Simulation summary

r2SCAN+rVV10 predicts that the band of the bend of OH bonded to Hf and In (the higher in wavenumber of 2 such; one mode per cell) at the reacting site after the step O-H* + HfCl4 → O-HfCl3* + HCl on hydroxylated (111) surface of bixbyite In2O3 with a bridging OH density of 3.4 nm⁻² (in-plane cell area of 1.8 nm²) (remark: not checked against measurements; the product may have lower forms) has a per-cell infrared absorption intensity for light polarized normal to the surface of 74 km/mol.
HSE gives As on N's site in beta-Si3N4 (space group P63/m) (6h N site, charge +2, As relaxed off the site, like an interstitial beside a vacancy) an interatomic distance between As and the closest of the silicon atoms neighboring it or its unrelaxed position of 2.30 angstrom, an As–Si stretching force constant for the nearest Si among the neighbors of As and of its initial site of 12.2 eV/Å², a d(As–Si) for the 2nd closest Si neighboring As or its starting site of 2.34 angstrom, a longitudinal force constant between As and the 2nd nearest of the Si atoms neighboring it or its starting site of 9.1 eV/Å², an interatomic distance between As and the closest of the nitrogen atoms neighboring it or its unrelaxed position of 2.38 angstrom and an As–N stretching force constant for the nearest N among the neighbors of As and of its initial site of -1.4 eV/Å².
HSE predicts that interstitial H near the interface of SiO2 on Si0.75Ge0.25(001) strained to Si (1.0 Å into the Si0.75Ge0.25 from interface 2, bonded to 1 O at charge +1, bonded to 1 Si at charge -1, Fermi level at the VBM of Si0.75Ge0.25, against H2 molecules) (remark: one site in one model; its depth differs with its charge; not checked against measurements) has a formation energy (q = +1) of 0.69 eV and a formation energy (q = -1) of 2.02 eV.
r²SCAN predicts that m-phase ZrO2 (P21/c) with a silicon content of 6.25% of all cations (εxx = εyy = -3% referred to the polar phase's (001) plane, this phase's own lowest-energy orientation, one SQS realization, Zr30Si2O64) (remark: not checked against measurements) has an average clamped static dielectric constant of 18.9, an out-of-plane static permittivity at fixed strain, long axis along the film normal and twofold axis in plane of 16.2, an ε∞ (mean) of 4.78, an ε_min^S (static, smallest principal value) of 15.6, a middle eigenvalue of the static dielectric tensor at fixed strain of 20.1 and a maximum principal value of the clamped static dielectric tensor (constant strain) of 21.0.
B2GP-PLYP-D3(BJ)//ωB97X-D3(BJ) predicts that the gas-phase ion-pair formation e⁻ + Nb(NtBu)H2 → NbH2⁻ + NtBu⁺ (rearranged) + e⁻ (remark: not checked against measurements; the double hybrid and the other functionals disagree) has a thermochemical threshold at 0 K of 11.18 eV.
rev-vdW-DF2 predicts that breakdown of Al(CH2CHCH2)Cl already adsorbed on Al/Co-terminated CoAl(110) into AlCl* and CH2CHCH2* has an Al-C separation at the saddle point for the dissociating bond of 3.23 angstrom, a magnitude of the TS imaginary frequency with the slab atoms held fixed of 58 cm⁻¹, a Q_ads^TS (Bader, net) of -0.07 e and a ZPE correction to Ea,fwd of -0.04 eV.
HSE06-D3(BJ)//r2SCAN+rVV10 gives the reaction SiH2Cl* + H* → SiH2* + HCl(g) (elimination from an adsorbed fragment; the group's Cl leaves with the other site's H, and its Si atom bonds to that site) at two neighbouring top atoms (C-SiH2Cl and C-H) on otherwise H-terminated 4H-SiC(000-1) (in-plane supercell area of 0.98 nm²) (remark: its k-points omit Γ, so the gap may be too wide) a calculated initial band gap Eg of the thin slab with its surface states of 3.81 eV, an ε_HOMO of the starting slab relative to the vacuum level of -5.21 eV, a lowest unoccupied energy level of the starting slab with respect to vacuum of -1.39 eV, a calculated band gap Eg of the thin slab with surface states at the transition-state geometry of 3.53 eV, a calculated electronic gap of the thin slab model with its surface states following the reaction and release of any volatile product of 3.79 eV and a vacuum-aligned highest occupied eigenvalue of the slab in the final state without any gas-phase product of -4.89 eV.
HSE gives a Si dangling bond (backed by three Si) near the interface of HfO2/SiO2 on Si(001) (model 2) (0.8 Å into the Si from interface 1, the upper (001) face of Si against SiO2) (remark: one site in one model; this method failed its lab check) a U_eff (q = 0) of 0.76 eV.
transition-state theory on optB88-vdW//r2SCAN+rVV10 gives the reaction Mo(MeCp)(CO)2(NO) → Mo(MeCp)(CO)(NO)* + CO* (Mo(MeCp)(CO)2(NO) = dicarbonyl(methylcyclopentadienyl)(nitrosyl)molybdenum) on bare Pt(111) (1.07 nm² cell, gas at 10 Pa) (remark: r2SCAN+rVV10 missed its lab check on sticking probabilities; a lower path may exist; its electronic state is in doubt; with estimated vibrations) a base-10 logarithm of the per-site net rate in s⁻¹ at 150 °C, assuming no competing reactions of 4.2, a base-10 logarithm of the per-site net rate in s⁻¹ at 250 °C, assuming no competing reactions of 4.2, a base-10 logarithm of the per-site net rate in s⁻¹ at 350 °C, assuming no competing reactions of 4.1 and a base-10 logarithm of the per-site net rate in s⁻¹ at 450 °C, assuming no competing reactions of 4.1.
r2SCAN-D4//ωB97X-D3(BJ) gives the gas-phase dissociative electron attachment e⁻ + InBr2I → InBrI + Br⁻ (remark: not checked against measurements) a thermochemical threshold at 0 K of -0.23 eV.
vdW-DF2 predicts that SiPh(OMe)3 adsorbed on TiN(111), with a full layer of O in the places of the next N (associative (non-dissociative) adsorption at 0.68 nm⁻²) (remark: not checked against measurements; an idealized termination; a bond of the surface opens) has a binding energy to the surface (negative if bound) of -2.02 eV.
HSE06 ΔSCF on r2SCAN+rVV10 geometries predicts that a surface O atom (bonded to H and Si, and to Hf of the adsorbate; level with the adsorbate-free surface's top heavy atom) beside the adsorbed product of the step O-Hf(NEtMe)3* + iPrOH → O-Hf(NEtMe)2(OiPr)* + HNEtMe (earlier: Hf(NEtMe)4 binds at O-H and loses NEtMe as HNEtMe) on α-cristobalite SiO2(101) with 4.9 Q³ silanols/nm² (adsorption density 0.61 nm⁻²) (remark: its lab check passed, but had no case like this; the product may have lower forms) has an O 1s core-electron binding energy (CEBE) from the adsorbate-free substrate's vacuum level on a scale anchored to one measured line of 538.80 eV and a binding energy offset of the oxygen 1s photoemission peak from the substrate's own peak of 0.85 eV.
r²SCAN gives the Σ21 (541)[-111] symmetric tilt grain boundary in bcc W a minimum W-W internuclear distance of 2.49 angstrom.
optB88-vdW//rev-vdW-DF2 predicts that the reaction Al(CH3CH(CH2)CH3)F2* → Al(CH3CH(CH2)CH3)F* + F* on Al/Ni-terminated NiAl(110) (remark: the same calculation in rev-vdW-DF2 missed its lab check; no saddle was found on the path; the top lies below the separated reactants or products) has an Ea along the proposed path (from the adsorbed reactant) of 0.68 eV and an Ea,app along the proposed path (gas-phase reactant as reference) of -1.33 eV.
RPBE + transition-state theory with r2SCAN vibrations gives the Si vacancy on the Lu/Si-terminated (001) surface of CrB-type LuSi (bulk-terminated surface) (remark: the same calculation in r2SCAN missed its lab check on pure metals' adatoms; this ideal face wouldn't be stable in equilibrium) a log10 of the surface-defect hopping diffusivity in cm²/s at 300 °C, transverse to [100] of -18.5, a log10 surface mass diffusivity δD [cm³/s], stoichiometric crystal, across [100], 100 °C of -48.7, a log10 surface mass diffusivity δD [cm³/s], stoichiometric crystal, across [100], 300 °C of -34.8 and a log10 surface mass diffusivity δD [cm³/s], stoichiometric crystal, across [100], 400 °C of -31.0.
scalar-relativistic r2SCAN predicts that a neutral He atom interacting with a neutral Pd atom in vacuum (for the lowest state found, signed by the polarity of the palladium end) has a μ(R = 0.07 Å) of 0.72 D, a μ(R = 0.1 Å) of 0.86 D, a μ(R = 0.125 Å) of 0.94 D, a μ(R = 0.15 Å) of 0.97 D, a μ(R = 0.2 Å) of 0.98 D and a μ(R = 0.25 Å) of 1.07 D.
GGA-PBEsol gives the band of the bend of OH bonded to Mo and Zn (the higher in wavenumber of 2 such; one mode per cell) at the reacting site after the step O-H* + MoO2Cl2 → O-MoO2Cl* + HCl on hydroxylated wurtzite ZnO(0001), with 5.6 bridging OH per nm² (1.1 nm² cell) (remark: such values missed their lab check in r2SCAN+rVV10; the slab has an unscreened polarization field; the product may have lower forms) a vibrational frequency in the harmonic approximation of 874 cm⁻¹.
HSE predicts that V_Si near the interface of Si0.75Ge0.25 grown pseudomorphically on Si(001) (4.8 Å into the Si0.75Ge0.25 from interface 1, at a site bonded to 4 Si, Fermi level at the VBM of Si0.75Ge0.25, against Si) (remark: one site in one model; includes a wider rearrangement of the stack; not checked against measurements) has a formation energy (q = 0) of 3.68 eV and a formation energy (q = -2) of 4.87 eV.
RPBE gives the bcc Mo(110)/N (3.6 atoms/nm²)/bcc Mo(110) interface (sequence from the lowest layer up, close-packed atomic rows parallel to each other) (remark: the same calculation in r2SCAN missed its lab check; an idealized interface) a work of separation along the weakest cleavage plane of 4.12 J/m².
r²SCAN gives P42/nmc ZrO2 containing 12.5 cation% Al, 6.25 cation% Ti and compensating vacancies on 3.12% of O sites (unstressed, disorder represented by a single Zr26Al4Ti2O62 quasirandom cell) (remark: the same calculation in r2SCAN+rVV10 missed its lab check) an E − E_Pca2_1 of -49.3 meV per formula unit.
rev-vdW-DF2 gives cyclo[CCCHCHCHCH] adsorbed on Ir(111) (remark: this method missed its lab check) an E_f (vs. CH4(g), H2(g)) of 5.90 eV.
PBEsol on HSE06 geometries gives the nitrogen interstitial (N(i)) in monoclinic ZrO2 (space group P2_1/c) (charge +2, spin 1/2, about C1 symmetry, nucleus: Zr with 7 O at 2.03 to 2.28 Å, 2.96 Å from the atom with the most spin) (remark: the isotropic part lacks core polarization) a ⁹¹Zr anisotropic hyperfine coupling constant b (A∥ = a + 2b) of -2.36 MHz.
r2SCAN+rVV10 predicts that one Sc atom on free-standing graphene with a four-atom hole (one C and its three neighbours) (at its deepest site) has a d⊥ from the sheet mid-plane of 0.02 angstrom, a Bader charge on the Sc atom of 1.76 e and a shortest Sc-C distance of 2.05 angstrom.
PBE0-D3(BJ)/SMD//B3LYP-D4 predicts that the reaction H2O2 + SiH2(OH)(SnH3) → H2O + SiH2(OH)(OSnH3) in aqueous solution (1 M undissociated species in pure water, implicit solvent only) (remark: checked against only a few measurements) has a free-energy change ΔG from reactants to products at 25 °C of -435.7 kJ/mol.